First-principles data

bare Cu(111) surface, ordered monolayer of the alcohol C4H10O (R-OH → RO* + ½ H2, R = butyl) by r²SCAN+rVV10 on rev-vdW-DF2 geometries (remark: this kind of calculation missed its lab check) -> packing density with the lowest energy per molecule (out of 3.64, 4.55 and 5.21) 3.64 molecules/nm²